First-principles data

At the PBEsol, quasi-harmonic to first order level, TbCd3 in P63/mmc shows a mean linear thermal expansivity at room temperature calculated with the PBEsol functional of 18.0 ×10⁻⁶ K⁻¹, a mode-averaged Grüneisen parameter at room temperature calculated with the PBEsol functional of 1.96 and an αV BT (300 K, PBEsol) of 3.60 MPa/K.
According to PBEsol, quasi-harmonic to first order, orthorhombic YbAg₄ in Pnma has a mean linear thermal expansivity at room temperature calculated with the PBEsol functional of 20.4 ×10⁻⁶ K⁻¹, a mode-averaged Grüneisen parameter at room temperature calculated with the PBEsol functional of 2.27 and an αV BT (300 K, PBEsol) of 5.01 MPa/K.
According to PBEsol, quasi-harmonic to first order, orthorhombic Th₂Pd₃Ge₄ in Cmcm has a mean linear thermal expansivity at room temperature calculated with the PBEsol functional of 12.3 ×10⁻⁶ K⁻¹, an average linear thermal expansion coefficient from 300 to 1000 K calculated with PBEsol of 12.6 ×10⁻⁶ K⁻¹, a mode-averaged Grüneisen parameter at room temperature calculated with the PBEsol functional of 2.29 and an αV BT (300 K, PBEsol) of 4.82 MPa/K.
According to PBEsol, quasi-harmonic to first order, HoCu2In in Fm-3m has a mean linear thermal expansivity at room temperature calculated with the PBEsol functional of 16.0 ×10⁻⁶ K⁻¹, an average linear thermal expansion coefficient from 300 to 1000 K calculated with PBEsol of 16.4 ×10⁻⁶ K⁻¹, a mode-averaged Grüneisen parameter at room temperature calculated with the PBEsol functional of 2.02 and an αV BT (300 K, PBEsol) of 4.75 MPa/K.
According to PBEsol, quasi-harmonic to first order, orthorhombic MgRuB in Fddd has a mean linear thermal expansivity at room temperature calculated with the PBEsol functional of 6.5 ×10⁻⁶ K⁻¹, an average linear thermal expansion coefficient from 300 to 1000 K calculated with PBEsol of 7.8 ×10⁻⁶ K⁻¹, a mode-averaged Grüneisen parameter at room temperature calculated with the PBEsol functional of 1.23 and an αV BT (300 K, PBEsol) of 3.21 MPa/K.
At the PBEsol, quasi-harmonic to first order level, tetragonal Tm₂AlGe₂ in P4/mbm shows a mean linear thermal expansivity at room temperature calculated with the PBEsol functional of 14.6 ×10⁻⁶ K⁻¹, an average linear thermal expansion coefficient from 300 to 1000 K calculated with PBEsol of 15.4 ×10⁻⁶ K⁻¹, a mode-averaged Grüneisen parameter at room temperature calculated with the PBEsol functional of 1.88 and an αV BT (300 K, PBEsol) of 3.78 MPa/K.
At the PBEsol, quasi-harmonic to first order level, PaRe2 in I41/amd shows a mean linear thermal expansivity at room temperature calculated with the PBEsol functional of 4.7 ×10⁻⁶ K⁻¹, an average linear thermal expansion coefficient from 300 to 1000 K calculated with PBEsol of 4.9 ×10⁻⁶ K⁻¹ and a mode-averaged Grüneisen parameter at room temperature calculated with the PBEsol functional of 1.48.
According to PBEsol, quasi-harmonic to first order, rhombohedral Rh₂Te₃ in R3̄ has a mean linear thermal expansivity at room temperature calculated with the PBEsol functional of 6.5 ×10⁻⁶ K⁻¹, an average linear thermal expansion coefficient from 300 to 1000 K calculated with PBEsol of 6.7 ×10⁻⁶ K⁻¹ and a mode-averaged Grüneisen parameter at room temperature calculated with the PBEsol functional of 0.84.
At the PBEsol, quasi-harmonic to first order level, tetragonal NaAu₂Si₂ in I4/mmm shows a mean linear thermal expansivity at room temperature calculated with the PBEsol functional of 16.1 ×10⁻⁶ K⁻¹, an average linear thermal expansion coefficient from 300 to 1000 K calculated with PBEsol of 16.9 ×10⁻⁶ K⁻¹, a mode-averaged Grüneisen parameter at room temperature calculated with the PBEsol functional of 2.01 and an αV BT (300 K, PBEsol) of 4.23 MPa/K.
At the PBEsol, quasi-harmonic to first order level, rock-salt LaTe in Fm-3m shows a mean linear thermal expansivity at room temperature calculated with the PBEsol functional of 10.7 ×10⁻⁶ K⁻¹, an average linear thermal expansion coefficient from 300 to 1000 K calculated with PBEsol of 11.1 ×10⁻⁶ K⁻¹, a mode-averaged Grüneisen parameter at room temperature calculated with the PBEsol functional of 1.54 and an αV BT (300 K, PBEsol) of 1.95 MPa/K. Measurements on LaTe (Fm-3m) find a linear thermal expansion coefficient of 18 10⁻⁶/K (293 to 573 K, X-ray).
According to PBEsol, quasi-harmonic to first order, tetragonal Nd₄Cu₃Sb₄As₄ in P4̄2m has a mean linear thermal expansivity at room temperature calculated with the PBEsol functional of 12.9 ×10⁻⁶ K⁻¹, an average linear thermal expansion coefficient from 300 to 1000 K calculated with PBEsol of 13.2 ×10⁻⁶ K⁻¹, a mode-averaged Grüneisen parameter at room temperature calculated with the PBEsol functional of 1.69 and an αV BT (300 K, PBEsol) of 3.04 MPa/K.
According to PBEsol, quasi-harmonic to first order, Zr5Sn4 in P63/mcm has a mean linear thermal expansivity at room temperature calculated with the PBEsol functional of 9.0 ×10⁻⁶ K⁻¹, an average linear thermal expansion coefficient from 300 to 1000 K calculated with PBEsol of 9.4 ×10⁻⁶ K⁻¹, a mode-averaged Grüneisen parameter at room temperature calculated with the PBEsol functional of 1.64 and an αV BT (300 K, PBEsol) of 3.04 MPa/K.